Relaxed structures from a DFT study of interstitial Li at the Ga core of the perfect 60° dislocation in GaAs (F-43m)

They can include metastable forms and reference structures, such as a clean host or a free molecule. Learned potentials proposed many of the starting structures, and made any amorphous part.

The defect in the dipole's cell (As288Ga288Li, charge +1), relaxed in r2SCAN:
577
Lattice="18.9511 -19.7375 -0.8986 22.6495 19.7375 0.508 0 0 16.0337" pbc="T T T"
As 24.82 -0.417 -0.227
As 23 -3.712 0.012
Ga 18.331 -2.878 -0.001
Ga 25.283 -2.847 0.009
Ga 23.172 -6.175 0.143
Li 27.915 -4.417 0.095
As 16.098 -3.755 0.086
As 20.648 -16.861 0.211
Ga 23.028 -16.031 0.208
As 23.188 -13.563 0.237
As 25.594 -10.286 0.232
Ga 20.927 -9.456 0.224
As 20.87 -6.994 0.164
As 27.954 -6.964 0.208
Ga 16.267 -6.194 0.224
As 30.341 -3.42 0.186
Ga 16.131 -16.031 0.269
As 16.278 -13.578 0.328
Ga 25.551 -12.783 0.253
Ga 18.583 -12.741 0.267
As 18.624 -10.285 0.268
Ga 27.949 -9.518 0.273
Ga 30.347 -6.028 0.278
Ga 14.07 -9.478 0.387
As 14.012 -7.057 0.391
Ga 11.644 -3.019 0.417
As 11.138 -0.645 0.382
As 11.786 -10.286 0.512
Ga 32.969 -2.715 0.505
Ga 9.475 -6.369 0.622
As 7.162 -7.048 0.726
As 9.47 -3.987 0.745
As 40.431 -0.435 0.665
As 33.513 -0.295 0.74
Ga 35.933 0.457 0.695
As 36.467 2.877 0.839
Ga 5.17 -2.859 0.877
Ga 1.203 0.442 1.049
Ga 32.142 3.977 1.009
Ga 34.447 7.047 0.962
As 5.708 -0.442 1.074
Ga 8.132 0.325 1.066
As 8.823 2.738 1.139
As 29.904 3.119 1.144
As 32.133 6.364 1.061
Ga 27.562 7.079 1.242
Ga 29.815 10.283 1.165
Ga 11.356 3.441 1.265
As 11.316 5.995 1.251
Ga 13.651 6.915 1.327
As 13.66 9.441 1.276
As 27.523 9.498 1.259
Ga 25.333 13.589 1.341
Ga 25.443 3.748 1.415
As 18.404 6.153 1.408
As 25.314 6.191 1.355
Ga 20.71 6.984 1.405
As 20.669 9.444 1.378
Ga 16.006 10.268 1.35
Ga 22.974 10.282 1.353
As 23.028 12.738 1.382
As 16.069 12.758 1.356
Ga 18.431 13.557 1.399
As 25.503 16.04 1.421
As 14.445 -0.546 1.542
As 16.25 2.834 1.462
As 23.209 2.865 1.506
Ga 18.551 3.688 1.492
As 18.628 16.021 1.461
Ga 21.004 16.866 1.468
Ga 16.671 0.386 1.669
Ga 23.609 0.429 1.736
As 21.358 -0.437 1.751
As 28.278 -0.339 1.784
As 19.514 -3.717 2.025
Ga 21.783 -2.875 1.988
As 26.585 -3.638 2.108
Ga 14.931 -2.93 2.072
Ga 30.277 0.92 2.073
Ga 19.542 -16.023 2.224
Ga 22.04 -12.739 2.243
As 22.091 -10.272 2.231
Ga 24.419 -9.464 2.232
As 17.42 -7.014 2.228
As 24.377 -6.984 2.164
Ga 19.695 -6.171 2.161
Ga 26.698 -6.161 2.219
Ga 28.978 -2.722 2.173
As 17.205 -16.88 2.261
As 19.711 -13.564 2.264
Ga 15.184 -12.726 2.347
As 29.123 -10.329 2.305
Ga 17.484 -9.46 2.277
As 31.486 -6.894 2.323
As 15.2 -10.293 2.376
Ga 12.87 -6.264 2.413
As 12.749 -3.852 2.4
Ga 10.64 -9.519 2.54
Ga 33.868 -6.126 2.458
As 34.032 -3.641 2.524
As 10.614 -7.121 2.599
Ga 36.472 -2.857 2.575
As 36.977 -0.427 2.69
Ga 39.362 0.425 2.679
Ga 6.074 -6.207 2.755
Ga 8.46 -3.096 2.792
Ga 32.577 0.74 2.794
As 6.158 -3.777 2.856
Ga 35.468 3.795 2.864
As 35.542 6.216 2.945
As 2.272 -0.416 3.047
As 33.176 3.094 2.982
As 9.048 -0.729 3.093
Ga 4.65 0.433 3.077
As 5.207 2.861 3.108
Ga 7.654 3.612 3.138
Ga 30.998 7.12 3.089
As 30.966 9.52 3.147
Ga 28.761 3.912 3.167
As 7.76 6.106 3.164
As 28.719 6.317 3.228
Ga 10.139 6.873 3.236
As 12.667 2.701 3.308
As 24.113 9.458 3.349
Ga 12.494 10.307 3.26
Ga 26.394 10.308 3.279
As 26.426 12.742 3.329
Ga 13.146 0.231 3.425
As 26.597 2.921 3.426
Ga 14.985 3.633 3.423
As 14.878 6.121 3.356
As 21.882 6.163 3.414
Ga 17.205 6.965 3.399
Ga 24.16 7.01 3.363
As 17.18 9.443 3.364
Ga 19.51 10.264 3.382
As 19.573 12.729 3.401
Ga 21.904 13.565 3.396
Ga 24.436 16.889 3.441
As 19.763 2.86 3.521
Ga 22.035 3.708 3.494
As 22.1 16.022 3.462
As 17.895 -0.445 3.721
Ga 20.152 0.415 3.715
Ga 27.043 0.51 3.737
As 24.822 -0.418 3.785
As 23 -3.712 4.022
Ga 18.331 -2.878 4.008
As 16.098 -3.755 4.094
Ga 25.283 -2.845 4.079
As 20.649 -16.86 4.22
Ga 23.028 -16.029 4.216
As 23.19 -13.561 4.246
As 25.605 -10.28 4.243
Ga 20.926 -9.455 4.233
As 20.87 -6.994 4.173
As 27.962 -6.926 4.226
Ga 16.267 -6.194 4.232
Ga 23.173 -6.176 4.157
As 30.348 -3.43 4.215
Ga 16.129 -16.032 4.278
As 16.278 -13.579 4.337
Ga 25.553 -12.775 4.262
Ga 18.582 -12.741 4.276
As 18.623 -10.285 4.276
Ga 27.949 -9.451 4.286
Ga 30.301 -5.99 4.287
Ga 14.07 -9.478 4.396
As 14.012 -7.057 4.399
Ga 11.644 -3.019 4.425
As 11.138 -0.645 4.39
As 11.786 -10.286 4.521
Ga 32.895 -2.723 4.514
Ga 9.475 -6.369 4.63
As 7.162 -7.048 4.735
As 40.431 -0.435 4.675
Ga 35.924 0.453 4.706
As 9.47 -3.987 4.753
As 33.509 -0.307 4.751
As 36.465 2.874 4.848
Ga 5.17 -2.858 4.885
Ga 32.141 3.977 5.018
Ga 34.447 7.047 4.971
As 5.708 -0.442 5.083
Ga 8.132 0.326 5.075
Ga 1.203 0.442 5.058
As 8.823 2.739 5.148
As 32.133 6.363 5.07
As 29.905 3.115 5.152
Ga 29.815 10.283 5.173
Ga 11.356 3.442 5.274
As 11.316 5.996 5.261
Ga 13.651 6.917 5.336
Ga 27.562 7.08 5.25
As 13.659 9.442 5.287
As 27.523 9.498 5.267
Ga 25.443 3.75 5.423
As 18.404 6.153 5.417
As 25.314 6.193 5.363
Ga 20.709 6.984 5.413
As 20.669 9.445 5.386
Ga 16.004 10.269 5.359
Ga 22.974 10.282 5.361
As 23.028 12.738 5.391
As 16.068 12.758 5.368
Ga 18.43 13.557 5.408
Ga 25.333 13.589 5.35
As 25.504 16.04 5.43
As 16.25 2.835 5.471
As 23.208 2.867 5.514
Ga 18.55 3.688 5.5
As 18.629 16.021 5.473
Ga 21.004 16.866 5.478
As 14.444 -0.545 5.55
Ga 16.671 0.386 5.677
Ga 23.61 0.431 5.747
As 21.359 -0.438 5.759
As 28.276 -0.348 5.788
As 19.513 -3.717 6.034
Ga 21.783 -2.877 5.999
As 26.605 -3.656 6.08
Ga 14.93 -2.93 6.08
Ga 28.948 -2.757 6.137
Ga 30.273 0.913 6.079
Ga 19.541 -16.023 6.232
As 22.092 -10.27 6.239
Ga 24.42 -9.458 6.236
As 17.419 -7.014 6.237
As 24.386 -6.98 6.172
Ga 19.694 -6.171 6.169
Ga 26.708 -6.139 6.199
As 17.204 -16.881 6.269
As 19.711 -13.564 6.272
Ga 22.04 -12.737 6.251
As 29.119 -10.322 6.305
Ga 17.484 -9.46 6.286
As 31.477 -6.885 6.319
Ga 15.184 -12.727 6.355
As 15.2 -10.293 6.385
Ga 12.87 -6.264 6.421
As 12.749 -3.852 6.408
Ga 10.64 -9.519 6.548
Ga 33.857 -6.12 6.465
As 34.021 -3.635 6.52
As 10.614 -7.121 6.607
Ga 36.46 -2.858 6.582
As 36.975 -0.429 6.698
Ga 39.359 0.424 6.688
Ga 6.075 -6.207 6.763
Ga 8.46 -3.096 6.8
Ga 32.575 0.738 6.799
As 6.158 -3.777 6.864
Ga 35.467 3.794 6.872
As 33.175 3.092 6.99
As 35.542 6.215 6.953
As 9.048 -0.729 7.101
As 2.272 -0.416 7.056
Ga 4.65 0.434 7.085
As 5.207 2.861 7.116
Ga 7.654 3.614 7.147
Ga 30.998 7.12 7.097
Ga 28.762 3.91 7.173
As 7.761 6.108 7.172
As 28.719 6.315 7.236
Ga 10.139 6.882 7.244
As 30.965 9.52 7.155
As 12.667 2.702 7.316
Ga 12.487 10.317 7.268
Ga 26.394 10.308 7.288
As 26.426 12.742 7.337
Ga 13.146 0.231 7.433
As 26.598 2.921 7.432
Ga 14.985 3.634 7.432
As 14.878 6.122 7.364
As 21.881 6.164 7.422
Ga 17.205 6.966 7.407
Ga 24.16 7.011 7.371
As 17.179 9.444 7.372
As 24.113 9.459 7.358
Ga 19.509 10.264 7.391
As 19.573 12.729 7.41
Ga 21.903 13.565 7.405
Ga 24.436 16.889 7.45
As 19.763 2.861 7.529
Ga 22.034 3.71 7.501
As 22.1 16.022 7.471
As 17.895 -0.445 7.729
Ga 20.151 0.415 7.721
Ga 27.039 0.508 7.734
As 24.82 -0.427 7.79
As 23.009 -3.708 8.028
Ga 18.329 -2.878 8.015
Ga 25.309 -2.862 8.03
As 16.097 -3.755 8.102
As 20.649 -16.86 8.228
Ga 23.028 -16.028 8.224
As 25.607 -10.278 8.248
Ga 20.926 -9.455 8.24
As 20.871 -6.993 8.18
As 27.958 -6.921 8.222
Ga 16.266 -6.194 8.24
Ga 23.173 -6.172 8.157
As 30.338 -3.431 8.204
Ga 16.128 -16.033 8.286
As 16.278 -13.579 8.345
As 23.191 -13.561 8.254
Ga 25.554 -12.772 8.269
Ga 18.582 -12.741 8.284
As 18.623 -10.286 8.284
Ga 27.95 -9.445 8.288
Ga 30.298 -5.988 8.289
Ga 14.07 -9.478 8.404
As 14.011 -7.057 8.408
Ga 11.644 -3.019 8.434
As 11.138 -0.645 8.399
As 11.786 -10.286 8.529
Ga 32.884 -2.729 8.514
Ga 9.475 -6.369 8.639
As 7.162 -7.048 8.743
As 40.431 -0.436 8.682
Ga 35.921 0.451 8.712
As 9.471 -3.987 8.762
As 33.507 -0.311 8.757
Ga 5.171 -2.858 8.894
As 36.465 2.872 8.856
Ga 32.14 3.977 9.026
Ga 34.447 7.047 8.979
As 5.708 -0.442 9.091
Ga 8.132 0.326 9.083
Ga 1.202 0.442 9.066
As 32.133 6.363 9.078
As 8.823 2.739 9.156
As 29.904 3.115 9.159
Ga 29.815 10.283 9.182
Ga 11.356 3.444 9.282
As 11.316 5.998 9.267
Ga 13.65 6.92 9.344
Ga 27.563 7.079 9.258
As 13.657 9.445 9.292
As 27.523 9.498 9.275
Ga 25.442 3.751 9.428
As 18.404 6.154 9.425
As 25.314 6.193 9.371
Ga 20.709 6.985 9.421
As 20.669 9.445 9.395
Ga 16.002 10.271 9.367
Ga 22.974 10.282 9.37
As 23.028 12.738 9.399
As 16.064 12.761 9.373
Ga 18.426 13.558 9.416
Ga 25.333 13.589 9.358
As 25.504 16.04 9.438
As 16.25 2.835 9.479
As 23.208 2.868 9.52
Ga 18.551 3.688 9.508
As 18.626 16.022 9.478
Ga 21.002 16.866 9.485
As 14.445 -0.545 9.559
Ga 16.671 0.387 9.685
Ga 23.608 0.432 9.742
As 21.358 -0.437 9.766
As 28.276 -0.349 9.787
As 19.512 -3.717 10.041
Ga 21.781 -2.877 9.996
As 26.606 -3.657 10.071
Ga 14.93 -2.929 10.088
Ga 28.948 -2.758 10.127
Ga 30.273 0.912 10.085
Ga 19.541 -16.023 10.24
As 22.092 -10.271 10.246
Ga 24.42 -9.459 10.239
As 17.418 -7.014 10.244
As 24.385 -6.981 10.175
Ga 19.693 -6.172 10.175
Ga 26.707 -6.14 10.195
As 17.204 -16.881 10.277
As 19.711 -13.564 10.28
Ga 22.04 -12.738 10.258
As 29.12 -10.323 10.308
Ga 17.483 -9.46 10.293
As 31.476 -6.885 10.323
Ga 15.184 -12.727 10.363
As 15.2 -10.294 10.393
Ga 12.87 -6.264 10.43
As 12.749 -3.852 10.417
Ga 33.856 -6.12 10.472
As 34.021 -3.635 10.522
Ga 10.641 -9.519 10.556
As 10.614 -7.121 10.616
Ga 36.46 -2.858 10.587
As 36.976 -0.429 10.704
Ga 39.36 0.424 10.695
Ga 6.075 -6.207 10.772
Ga 8.461 -3.096 10.809
Ga 32.575 0.738 10.803
As 6.159 -3.777 10.872
Ga 35.467 3.794 10.88
As 33.174 3.092 10.998
As 35.542 6.215 10.961
As 9.048 -0.729 11.109
As 2.272 -0.416 11.064
Ga 4.65 0.434 11.094
As 5.207 2.861 11.124
Ga 30.998 7.121 11.106
Ga 7.654 3.614 11.154
Ga 28.762 3.911 11.18
As 7.761 6.107 11.178
As 28.719 6.316 11.244
Ga 10.139 6.882 11.25
As 30.966 9.52 11.164
As 12.667 2.702 11.324
Ga 12.487 10.317 11.275
Ga 26.394 10.308 11.296
As 26.426 12.742 11.346
Ga 13.146 0.231 11.441
As 26.597 2.924 11.439
Ga 14.985 3.634 11.44
As 14.878 6.122 11.371
As 21.882 6.163 11.43
Ga 17.205 6.966 11.415
Ga 24.16 7.01 11.38
As 17.179 9.444 11.379
As 24.113 9.458 11.366
Ga 19.509 10.264 11.399
As 19.573 12.73 11.416
Ga 21.903 13.565 11.413
As 19.763 2.861 11.538
Ga 22.035 3.709 11.509
As 22.099 16.022 11.478
Ga 24.435 16.889 11.458
As 17.895 -0.445 11.737
Ga 20.151 0.415 11.728
Ga 27.039 0.512 11.728
As 24.817 -0.414 11.793
As 22.996 -3.713 12.035
Ga 18.33 -2.878 12.023
Ga 25.278 -2.848 11.98
As 16.098 -3.755 12.111
As 20.649 -16.86 12.236
Ga 23.028 -16.029 12.232
Ga 20.925 -9.456 12.247
As 20.868 -6.995 12.187
As 27.964 -6.929 12.216
Ga 16.267 -6.194 12.249
Ga 23.17 -6.177 12.157
As 30.35 -3.43 12.194
Ga 16.129 -16.032 12.294
As 23.19 -13.562 12.262
Ga 25.553 -12.776 12.276
Ga 18.582 -12.741 12.292
As 18.623 -10.286 12.293
As 25.605 -10.281 12.253
Ga 27.949 -9.454 12.289
Ga 30.302 -5.989 12.293
As 16.278 -13.579 12.353
Ga 14.07 -9.478 12.412
As 14.012 -7.057 12.417
Ga 11.644 -3.019 12.442
As 11.138 -0.644 12.407
As 11.786 -10.286 12.538
Ga 32.894 -2.724 12.516
Ga 9.475 -6.369 12.647
As 40.431 -0.435 12.69
Ga 35.926 0.453 12.719
As 7.162 -7.048 12.751
As 9.471 -3.987 12.77
As 33.511 -0.309 12.762
Ga 5.17 -2.858 12.902
As 36.465 2.873 12.864
Ga 32.142 3.977 13.034
Ga 34.447 7.048 12.987
As 5.708 -0.442 13.099
Ga 8.132 0.326 13.091
Ga 1.203 0.442 13.074
As 32.133 6.364 13.087
As 8.823 2.739 13.164
As 29.904 3.12 13.169
Ga 29.815 10.283 13.19
Ga 11.356 3.442 13.29
As 11.316 5.996 13.274
Ga 27.563 7.079 13.266
As 13.658 9.442 13.298
As 27.523 9.498 13.284
Ga 25.444 3.749 13.439
As 18.404 6.153 13.433
As 25.314 6.191 13.38
Ga 13.651 6.918 13.352
Ga 20.709 6.984 13.43
As 20.669 9.445 13.403
Ga 16.004 10.27 13.375
Ga 22.974 10.282 13.378
As 23.028 12.738 13.407
As 16.067 12.759 13.378
Ga 18.429 13.557 13.423
Ga 25.333 13.589 13.367
As 25.504 16.04 13.446
As 16.25 2.835 13.487
As 23.209 2.867 13.53
Ga 18.551 3.688 13.517
As 18.627 16.021 13.484
Ga 21.003 16.866 13.492
As 14.445 -0.546 13.567
Ga 16.671 0.386 13.694
As 21.358 -0.437 13.775
As 28.27 -0.33 13.794
Ga 23.608 0.432 13.756
As 19.513 -3.717 14.05
Ga 21.781 -2.874 14.01
As 26.583 -3.653 14.054
Ga 14.931 -2.929 14.097
Ga 28.962 -2.716 14.086
Ga 30.278 0.919 14.091
Ga 19.542 -16.023 14.248
Ga 24.417 -9.468 14.244
As 24.368 -6.988 14.183
Ga 19.695 -6.171 14.184
Ga 26.687 -6.177 14.167
As 17.205 -16.881 14.285
As 19.711 -13.565 14.289
Ga 22.04 -12.74 14.266
As 22.089 -10.273 14.254
As 29.123 -10.328 14.31
Ga 17.484 -9.46 14.302
As 17.42 -7.014 14.253
As 31.486 -6.893 14.321
Ga 15.184 -12.727 14.372
As 15.2 -10.293 14.401
Ga 12.87 -6.264 14.439
As 12.749 -3.852 14.426
Ga 33.866 -6.126 14.48
As 34.026 -3.639 14.523
Ga 10.641 -9.519 14.565
As 10.614 -7.121 14.624
Ga 36.469 -2.857 14.596
As 36.978 -0.428 14.712
Ga 39.362 0.425 14.704
Ga 6.074 -6.207 14.78
Ga 8.46 -3.096 14.817
Ga 32.58 0.737 14.807
As 6.158 -3.777 14.881
Ga 35.468 3.795 14.888
As 33.175 3.092 15.007
As 35.542 6.215 14.97
As 9.048 -0.729 15.118
As 2.272 -0.416 15.072
Ga 4.65 0.433 15.102
As 5.207 2.861 15.133
Ga 30.998 7.121 15.114
Ga 7.654 3.612 15.163
Ga 28.762 3.912 15.191
As 7.76 6.106 15.187
As 30.966 9.52 15.172
As 12.667 2.702 15.332
As 28.719 6.317 15.254
Ga 10.14 6.874 15.258
Ga 12.494 10.308 15.284
Ga 26.394 10.307 15.304
Ga 13.146 0.231 15.45
Ga 14.985 3.633 15.448
As 14.878 6.121 15.38
As 21.882 6.162 15.439
Ga 17.205 6.965 15.424
Ga 24.16 7.01 15.388
As 17.18 9.443 15.387
As 24.113 9.458 15.374
Ga 19.51 10.264 15.407
As 19.573 12.729 15.425
As 26.426 12.742 15.354
Ga 21.903 13.565 15.421
As 19.763 2.861 15.546
As 26.599 2.92 15.45
Ga 22.035 3.708 15.519
As 22.1 16.022 15.487
Ga 24.435 16.889 15.466
As 17.895 -0.445 15.746
Ga 20.151 0.415 15.738
Ga 27.041 0.508 15.754
